{"formula": "gas-phase reaction CoCl2(NH2Me) → CoCl2 + MeNH2", "xc": "ωB97M(2)//PBE0-D3(BJ)", "remark": "this method missed its lab check", "bond dissociation enthalpy at 298 K [kJ/mol]": 117.3}
{"formula": "gas-phase reaction BiMe2(OMe) → BiMe2 + OMe", "xc": "CCSD(T)//PBE0-D3(BJ)", "remark": "not checked against measurements", "bond dissociation enthalpy at 298 K [kJ/mol]": 254.6}
{"formula": "gas-phase reaction Sn(nPr)Cl3 → SnCl3 + nPr", "xc": "ωB97M-V//PBE0-D3(BJ) in PySCF", "bond dissociation enthalpy at 298 K [kJ/mol]": 277.1}
{"formula": "gas-phase reaction Rh(iPr-amd)(chd) → Rh(chd) + iPr-amd", "case": "chd: 1,3-cyclohexadiene, iPr-amd: N,N'-diisopropylacetamidinato", "xc": "CCSD(T)//PBE0-D3(BJ)", "remark": "not checked against measurements; a structure keeps a stray imaginary mode", "bond dissociation enthalpy at 298 K [kJ/mol]": 441.9}
{"formula": "gas-phase reaction Cu(dmp)2 → Cu(dmp) + dmp", "case": "dmp: 3-dimethylaminopropyl", "xc": "ωB97M(2)//PBE0-D3(BJ)", "remark": "not checked against measurements", "bond dissociation enthalpy at 298 K [kJ/mol]": 199.5}
{"formula": "gas-phase reaction MoPhF5 → MoF5 + Ph", "xc": "ωB97M(2)//PBE0-D3(BJ)", "remark": "not checked against measurements", "bond dissociation enthalpy at 298 K [kJ/mol]": 151.3}
{"formula": "gas-phase reaction IrCl(CO)2 → IrCl(CO) + CO", "xc": "CCSD(T)//PBE0-D3(BJ)", "remark": "not checked against measurements; spin-orbit coupling is treated only roughly", "bond dissociation enthalpy at 298 K [kJ/mol]": 258.1}
{"formula": "gas-phase reaction ReI2 → ReI + I", "xc": "r2SCAN-D4//PBE0-D3(BJ)", "remark": "a ground state's spin is unsure", "bond dissociation enthalpy at 298 K [kJ/mol]": 327.3}
{"formula": "gas-phase reaction Cu(allyl)2 → Cu(allyl) + allyl", "xc": "ωB97M(2)//PBE0-D3(BJ)", "remark": "not checked against measurements", "bond dissociation enthalpy at 298 K [kJ/mol]": 169.5}
{"formula": "the gas-phase reaction Si(SiMe3)Cl3 → SiCl3 + SiMe3", "xc": "r2SCAN-D4//PBE0-D3(BJ)", "bond dissociation enthalpy at 298 K [kJ/mol]": 318.8}
{"formula": "gas-phase reaction GeMe3Et → GeMe3 + Et", "xc": "CCSD(T)//PBE0-D3(BJ)", "bond dissociation enthalpy at 298 K [kJ/mol]": 326.3}
{"formula": "the gas-phase reaction WF2Cl4 → WF2Cl3 + Cl", "xc": "PBE0-D3(BJ)", "bond dissociation enthalpy at 298 K [kJ/mol]": 239.2, "reaction entropy change at 298 K, 1 bar [J/(mol K)]": 155}
{"formula": "the gas-phase reaction ZnMe(OSiMe3) → ZnMe + OSiMe3", "xc": "ωB97M(2)//PBE0-D3(BJ)", "remark": "not checked against measurements", "bond dissociation enthalpy at 298 K [kJ/mol]": 457.9}
{"formula": "the gas-phase reaction BCl2(NCO) → BCl2 + NCO", "xc": "ωB97M-V//PBE0-D3(BJ)", "remark": "not checked against measurements", "bond dissociation enthalpy at 298 K [kJ/mol]": 558.2, "Gibbs free energy change of the reaction at 298 K and 1 bar [kJ/mol]": 510, "Gibbs free energy change of the reaction at 500 K and 1 bar [kJ/mol]": 475, "Gibbs free energy change of the reaction at 700 K and 1 bar [kJ/mol]": 441}
{"formula": "gas-phase reaction In(guan) → In + guan", "case": "guan: N,N'-diisopropyl-2-dimethylamidoguanidinato", "xc": "r2SCAN-D4//PBE0-D3(BJ)", "remark": "not checked against measurements; spin-orbit coupling is treated only roughly", "bond dissociation enthalpy at 298 K [kJ/mol]": 305.7}
{"formula": "gas-phase reaction SnH3(SMe) → SnH3 + SMe", "xc": "ωB97M(2)//PBE0-D3(BJ)", "remark": "not checked against measurements", "bond dissociation enthalpy at 298 K [kJ/mol]": 285.9}